Relaxed structures from a DFT study of SiH2I adsorbed on Si-terminated TaSi2(10-12) precovered with 15.7 F per nm²

They can include metastable forms and reference structures, such as a clean host or a free molecule. Learned potentials proposed many of the starting structures, and made any amorphous part.

A slab (F24H2ISi61Ta27), relaxed in rev-vdW-DF2 with the first 45 atoms held:
115
Lattice="14.3049 0 0 -4.6427 10.6756 0 0 0 25" pbc="T T F"
Si 10.787 1.638 6
Si 6.519 2.264 6.038
Si -0.298 5.197 6
Si 9.74 5.822 6.038
Si 2.923 8.755 6
Si -1.344 9.381 6.038
Si 13.721 0.529 6.488
Si 2.636 4.087 6.488
Si 5.857 7.646 6.488
Ta 8.317 0.564 6.88
Si 4.068 1.101 6.86
Ta 11.538 4.123 6.88
Si 7.289 4.66 6.86
Ta 0.454 7.681 6.88
Si 10.509 8.218 6.86
Ta 0.257 3.004 7.31
Ta 3.478 6.563 7.31
Ta 6.698 10.121 7.31
Ta 1.67 0.107 7.74
Ta 4.891 3.665 7.74
Ta 8.112 7.224 7.74
Si 9.069 3.049 7.759
Si -2.015 6.607 7.759
Si 1.205 10.166 7.759
Si 12.182 1.921 8.132
Si 1.098 5.48 8.132
Si 4.319 9.038 8.132
Si 6.761 2.045 8.581
Si 2.493 2.671 8.62
Si 9.981 5.604 8.581
Si 5.714 6.229 8.62
Si -1.103 9.162 8.581
Si 8.935 9.788 8.62
Si 9.695 0.936 9.069
Si -1.389 4.494 9.069
Si 1.831 8.053 9.069
Si 0.042 1.508 9.442
Si 3.263 5.067 9.442
Si 6.483 8.625 9.442
Ta 4.291 0.971 9.461
Ta 7.512 4.53 9.461
Ta 10.733 8.088 9.461
Ta 10.536 3.411 9.891
Ta -0.548 6.97 9.891
Ta 2.672 10.528 9.891
Ta 11.911 0.511 10.346
Ta 0.854 4.072 10.271
Si 8.277 6.99 10.344
Ta 4.058 7.607 10.263
Si 5.059 3.429 10.39
Si -2.811 10.534 10.387
Si 11.364 5.907 10.693
Si 0.298 9.473 10.7
Si 8.2 2.314 10.823
Si 4.871 10.091 11.04
Si 2.734 2.435 11.191
Si 5.938 5.973 11.176
Si 1.722 6.643 11.181
Si 9.153 9.622 11.239
Si 12.768 3 11.269
Si 8.887 4.935 11.642
Si 5.721 1.377 11.675
Si -2.199 8.454 11.668
Ta 3.47 4.914 12.001
Ta 6.725 8.438 11.963
Ta 0.345 1.408 12.055
Si 10.339 2.083 12.113
Si -0.766 5.453 12.143
Si 2.453 9.048 12.104
Ta 9.765 7.366 12.409
Ta 3.409 0.227 12.453
Ta 6.626 3.822 12.501
Si 1.172 3.702 12.831
Ta 11.173 4.453 12.785
Ta 0.098 8.008 12.764
Si 4.467 7.888 12.909
Ta 8.048 0.735 12.955
Si 6.044 10.658 13.009
F 3.977 6.408 13.63
Si 1.147 5.803 13.758
Si 3.928 3.42 14.03
F 6.471 5.536 14.143
Si -2.625 6.632 14.066
Si 7.143 7.098 14.071
F 9.754 8.907 14.1
Si -3.949 10.492 14.086
F 3.415 1.817 14.184
Si -0.924 2.16 14.239
F 8.724 6.564 14.335
F -2.339 10.057 14.308
F 5.541 3.079 14.394
F 12.382 3.547 14.362
F -1.25 7.59 14.448
F 6.412 0.626 14.534
Si 8.32 3.523 14.53
Si 0.386 10.355 14.487
F 9.882 4.143 14.605
F 12.241 1.157 14.834
F 1.047 8.844 14.769
F 8.721 1.95 14.924
F 4.193 8.369 14.972
Si 4.2 10.036 15.181
F -0.05 2.597 15.52
F 3.519 3.942 15.494
F 0.378 0.068 15.638
F 11.179 6.607 15.602
F 6.799 7.588 15.55
F 4.45 0.008 15.934
F 7.8 4.036 15.95
F 5.594 10.282 15.926
Si 1.447 5.758 16.181
H 2.788 6.372 16.375
F 3.139 10.149 16.378
H 1.344 4.357 16.646
I -0.153 7.038 17.519

A slab (F24H2ISi61Ta27), relaxed in rev-vdW-DF2 with the first 45 atoms held:
115
Lattice="14.3049 0 0 -4.6427 10.6756 0 0 0 25" pbc="T T F"
Si 10.787 1.638 6
Si 6.519 2.264 6.038
Si -0.298 5.197 6
Si 9.74 5.822 6.038
Si 2.923 8.755 6
Si -1.344 9.381 6.038
Si 13.721 0.529 6.488
Si 2.636 4.087 6.488
Si 5.857 7.646 6.488
Ta 8.317 0.564 6.88
Si 4.068 1.101 6.86
Ta 11.538 4.123 6.88
Si 7.289 4.66 6.86
Ta 0.454 7.681 6.88
Si 10.509 8.218 6.86
Ta 0.257 3.004 7.31
Ta 3.478 6.563 7.31
Ta 6.698 10.121 7.31
Ta 1.67 0.107 7.74
Ta 4.891 3.665 7.74
Ta 8.112 7.224 7.74
Si 9.069 3.049 7.759
Si -2.015 6.607 7.759
Si 1.205 10.166 7.759
Si 12.182 1.921 8.132
Si 1.098 5.48 8.132
Si 4.319 9.038 8.132
Si 6.761 2.045 8.581
Si 2.493 2.671 8.62
Si 9.981 5.604 8.581
Si 5.714 6.229 8.62
Si -1.103 9.162 8.581
Si 8.935 9.788 8.62
Si 9.695 0.936 9.069
Si -1.389 4.494 9.069
Si 1.831 8.053 9.069
Si 0.042 1.508 9.442
Si 3.263 5.067 9.442
Si 6.483 8.625 9.442
Ta 4.291 0.971 9.461
Ta 7.512 4.53 9.461
Ta 10.733 8.088 9.461
Ta 10.536 3.411 9.891
Ta -0.548 6.97 9.891
Ta 2.672 10.528 9.891
Ta 11.924 0.537 10.322
Si 5.037 3.434 10.348
Ta 0.849 4.106 10.325
Si 8.273 7.028 10.319
Ta 4.082 7.659 10.342
Si -2.815 10.554 10.35
Si 8.172 2.341 10.729
Si 11.367 5.885 10.752
Si 0.309 9.451 10.761
Si 9.183 9.621 11.149
Si 2.723 2.467 11.159
Si 5.948 6.038 11.196
Si 12.772 3.1 11.261
Si 1.702 6.697 11.259
Si 4.894 10.217 11.254
Si 5.72 1.336 11.627
Si -2.158 8.497 11.639
Si 8.923 4.953 11.671
Ta 3.534 4.926 11.924
Ta 6.78 8.511 11.923
Ta 0.335 1.375 11.965
Si 10.254 1.983 12.124
Si -0.84 5.513 12.129
Si 2.448 9.059 12.18
Ta 3.419 0.291 12.412
Ta 6.619 3.831 12.397
Ta 9.79 7.401 12.39
Ta 7.916 0.911 12.882
Si 1.223 4.39 12.939
Ta 11.096 4.423 12.905
Ta 0.036 8.023 12.915
Si 12.313 0.763 12.959
Si 4.552 7.904 13.106
Si 7.402 6.327 13.315
Si 3.785 2.751 13.545
F 0.711 2.88 13.595
F 4.103 6.28 13.576
F 7.23 9.886 13.642
F 9.707 9.024 14.066
Si -3.98 10.607 14.057
F 5.344 3.152 14.209
F -2.416 10.182 14.45
F 4.321 10.491 14.442
Si 4.867 0.028 14.522
Si 11.979 2.514 14.533
Si 8.025 3.603 14.513
Si 1.036 6.189 14.543
Si -3.01 6.936 14.502
F 6.46 0.583 14.571
F 9.56 4.27 14.65
F -1.507 7.685 14.584
F 8.483 2.029 14.777
F 11.805 5.396 14.872
F 0.603 9.102 14.886
F 2.995 2.882 14.96
Si 4.455 8.99 15.222
F 2.367 6.379 15.435
F 0.139 0.38 15.497
F -1.063 2.874 15.456
F 10.937 1.939 15.626
F 0.026 5.597 15.651
Si 7.571 6.819 15.659
H 7.82 8.274 15.795
F 10.742 7.4 15.934
F 4.404 0.505 15.973
F 7.441 3.872 15.981
F 3.163 9.031 16.148
F 5.717 9.447 16.083
H 8.557 6.027 16.431
I 5.326 6.351 16.643

A slab (F24Si60Ta27), relaxed in rev-vdW-DF2 with the first 45 atoms held:
111
Lattice="14.3049 0 0 -4.6427 10.6756 0 0 0 25" pbc="T T F"
Si 10.787 1.638 6
Si 6.519 2.264 6.038
Si -0.298 5.197 6
Si 9.74 5.822 6.038
Si 2.923 8.755 6
Si -1.344 9.381 6.038
Si 13.721 0.529 6.488
Si 2.636 4.087 6.488
Si 5.857 7.646 6.488
Ta 8.317 0.564 6.88
Si 4.068 1.101 6.86
Ta 11.538 4.123 6.88
Si 7.289 4.66 6.86
Ta 0.454 7.681 6.88
Si 10.509 8.218 6.86
Ta 0.257 3.004 7.31
Ta 3.478 6.563 7.31
Ta 6.698 10.121 7.31
Ta 1.67 0.107 7.74
Ta 4.891 3.665 7.74
Ta 8.112 7.224 7.74
Si 9.069 3.049 7.759
Si -2.015 6.607 7.759
Si 1.205 10.166 7.759
Si 12.182 1.921 8.132
Si 1.098 5.48 8.132
Si 4.319 9.038 8.132
Si 6.761 2.045 8.581
Si 2.493 2.671 8.62
Si 9.981 5.604 8.581
Si 5.714 6.229 8.62
Si -1.103 9.162 8.581
Si 8.935 9.788 8.62
Si 9.695 0.936 9.069
Si -1.389 4.494 9.069
Si 1.831 8.053 9.069
Si 0.042 1.508 9.442
Si 3.263 5.067 9.442
Si 6.483 8.625 9.442
Ta 4.291 0.971 9.461
Ta 7.512 4.53 9.461
Ta 10.733 8.088 9.461
Ta 10.536 3.411 9.891
Ta -0.548 6.97 9.891
Ta 2.672 10.528 9.891
Ta 11.911 0.515 10.347
Ta 0.855 4.071 10.285
Si 8.279 6.989 10.347
Ta 4.054 7.606 10.268
Si 5.065 3.428 10.388
Si -2.807 10.532 10.389
Si 11.37 5.909 10.695
Si 0.301 9.452 10.707
Si 8.199 2.316 10.828
Si 4.869 10.09 11.044
Si 2.744 2.431 11.18
Si 5.937 5.974 11.181
Si 1.697 6.623 11.204
Si 9.154 9.624 11.234
Si 12.776 3.016 11.277
Si 8.883 4.938 11.648
Si 5.721 1.375 11.68
Si -2.184 8.446 11.683
Ta 3.491 4.902 11.979
Ta 6.725 8.44 11.964
Ta 0.354 1.421 12.06
Si 10.344 2.089 12.115
Si -0.782 5.506 12.102
Si 2.451 9.048 12.118
Ta 9.775 7.37 12.413
Ta 3.418 0.223 12.464
Ta 6.619 3.822 12.511
Ta 11.172 4.462 12.792
Ta 0.11 7.996 12.821
Si 1.241 3.664 12.893
Si 4.468 7.868 12.917
Ta 8.045 0.741 12.959
Si 6.046 10.662 13.007
Si 1.172 5.809 13.641
F 3.969 6.392 13.634
Si 3.901 3.445 14.054
Si -2.61 6.624 14.099
Si 7.151 7.106 14.076
F 9.764 8.913 14.096
Si -3.944 10.5 14.09
F 3.432 1.824 14.19
F 6.484 5.547 14.15
Si -0.909 2.182 14.259
F 8.735 6.577 14.338
F -2.337 10.062 14.321
F 5.514 3.128 14.441
F 12.398 3.569 14.359
F 6.414 0.654 14.546
Si 8.315 3.52 14.539
F -1.236 7.563 14.516
Si 0.379 10.395 14.531
F 9.879 4.142 14.603
F 1.013 8.882 14.824
F 12.253 1.183 14.851
F 8.73 1.949 14.926
F 4.195 8.365 14.953
Si 4.204 10.033 15.171
F -0.029 2.628 15.528
F 3.414 3.994 15.476
F 0.369 0.08 15.636
F 11.184 6.587 15.631
F 6.813 7.607 15.552
F 5.603 10.275 15.905
F 4.452 0.076 15.973
F 7.805 4.031 15.961
F 3.149 10.146 16.37
